bare a-HfO2, reaction Ru(tmm)(CO)3 → Ru(tmm)(CO)2* + CO (Ru(tmm)(CO)3 = tricarbonyl(trimethylenemethane)ruthenium), 10 Pa gas pressure, 1.19 nm² cell / transition-state theory on r²SCAN+rVV10 (remark: this method missed its lab check on sticking probabilities; one patch of a glass that a learned potential made; the adsorbed molecule has a nearly broken bond) / activation energy of the reaction from the adsorbed state, from the local Arrhenius slope at 250 °C 1.40 eV / base-10 logarithm of the Arrhenius A factor for reaction from the adsorbed precursor state in s⁻¹ at 250 °C 13.7 / lg(k/s⁻¹) for the reaction starting from the adsorbed state, 250 °C 0.2
clean (100)-oriented TiN surface, reaction [C6H5N]H* + Mn(iPr-amd)2 → [C6H5N]Mn(iPr-amd)* + HiPr-amd (Mn(iPr-amd)2 = bis(N,N'-diisopropylacetamidinato)manganese) at a full inhibitor layer of aniline (bound by aniline → C6H6N* + ½ H2; 4.5 per nm²), in-plane cell area 1.78 nm² / r²SCAN+rVV10 (remark: not checked against measurements; a structure isn't fully relaxed; from a constrained structure, not a true saddle) / E_TS − E(separated reactants) 4.29 eV / reaction barrier from the adsorbed state 5.02 eV
amorphous SiO2 with 4.1 OH per nm², reaction O-H* + Co(iPr-amd)2 → O-Co(iPr-amd)* + HiPr-amd (Co(iPr-amd)2 = bis(N,N'-diisopropylacetamidinato)cobalt) at a full inhibitor layer of (dimethylamino)trimethylsilane (bound by SiMe3(NMe2) + H* → SiC3H9* + C2H7N; 2.8 per nm²), less one molecule per cell,, 1.45 nm² cell, gas at 10 Pa / transition-state theory on optB88-vdW//r²SCAN+rVV10 (remark: not checked against measurements; one patch of a glass that a learned potential made; the slab has a lower form; with estimated vibrations) / log10 of the site-normalised net rate (s⁻¹) at 150 °C, parallel reactions not considered 2.8 / log10 of the site-normalised net rate (s⁻¹) at 250 °C, parallel reactions not considered 2.0 / log10 of the site-normalised net rate (s⁻¹) at 350 °C, parallel reactions not considered 0.9
bare ruthenium(0001), reaction RuO4 → RuO3* + O* at a full inhibitor layer of 1-octanethiol (bound by OctSH → C8H17S* + ½ H2; 5.7 per nm²), less one molecule per cell,, 10 Pa gas pressure, 1.57 nm² cell / transition-state theory on rev-vdW-DF2//r²SCAN+rVV10 (remark: not checked against measurements; from a constrained structure, not a true saddle; its electronic state is in doubt; the product can fall back, so it assumes a further step that takes 1 s; the reference layer relaxed to a lower form; with estimated vibrations) / log10 of the site-normalised net rate (s⁻¹) at 150 °C, parallel reactions not considered 2.8 / log10 of the site-normalised net rate (s⁻¹) at 250 °C, parallel reactions not considered 2.4 / log10 of the site-normalised net rate (s⁻¹) at 350 °C, parallel reactions not considered 2.1
bare tungsten(110), reaction MoF6 → MoF5* + F* at a full inhibitor layer of aniline (bound by aniline → C6H6N* + ½ H2; 2.7 per nm²), in-plane cell area 1.48 nm² / r²SCAN+rVV10 (remark: not checked against measurements; from a constrained structure, not a true saddle) / E_TS − E(separated reactants) -2.13 eV / reaction barrier from the adsorbed state 0.41 eV / shift of the transition-state energy by the inhibitor, inhibited less uninhibited surface, each at its best site 1.11 eV
non-crystalline Al2O3 with 7.2 surface OH groups per square nanometer, WOCl4 adsorbed on a full inhibitor layer of aniline (bound by aniline + OH* → C6H6N* + H2O; 4.5 per nm²), less one molecule per cell,, in-plane cell area 1.11 nm² / transition-state theory on optB88-vdW//r²SCAN+rVV10 (remark: not checked against measurements; one patch of a glass that a learned potential made; the slab has a lower form; with estimated vibrations) / Arrhenius desorption activation energy of the intact molecule at 400 °C 0.86 eV / log10 k_des (k_des in s⁻¹) for desorption of the intact molecule at 250 °C 9.4 / log10 k_des (k_des in s⁻¹) for desorption of the intact molecule at 400 °C 11.2 / log10 k_des (k_des in s⁻¹) for desorption of the intact molecule at 550 °C 12.4
bare copper(111), reaction [C5H4N]* + HfCp2Me2 → Me* + [C5H4N]Hf(C5H5)2Me* (HfCp2Me2 = bis(cyclopentadienyl)dimethylhafnium) at a full inhibitor layer of pyridine (bound by pyridine → C5H4N* + ½ H2; 4.7 per nm²), less one molecule per cell,, in-plane cell area 1.48 nm² / r²SCAN+rVV10 (remark: an unconfirmed saddle) / transition-state Hf–N distance (reacting atoms) 2.38 Å / transition-state Hf–C distance (reacting atoms) 2.62 Å / transition-state C–Cu distance (reacting atoms) 2.30 Å
Ge(100)-(2×1):H with one H per dimer atom, (tert-butyl)phosphine adsorbed, in-plane cell area 1.28 nm² / rev-vdW-DF2//r²SCAN+rVV10 (remark: not checked against measurements) / energy change on adsorption of the intact molecule (negative if bound) -0.32 eV
amorphous Si3N4 with 4.3 NH2 and 4.3 NH per nm², reaction N-[C6H12BO2]* + HfCl4 → N-HfCl3* + [C6H12BO2]Cl at a full inhibitor layer of pinacolborane (bound by HBpin + H* → BC6H12O2* + H2; 1.7 per nm²), less one molecule per cell,, 1.16 nm² cell / r²SCAN+rVV10 (remark: one patch of a glass that a learned potential made; the slab has a lower form) / QTAIM charge of the reacting N atom at the transition state -2.13 e / QTAIM charge of the reacting B atom at the transition state 2.28 e / QTAIM charge of the reacting Hf atom at the transition state 2.51 e / QTAIM charge of the reacting Cl atom at the transition state -0.75 e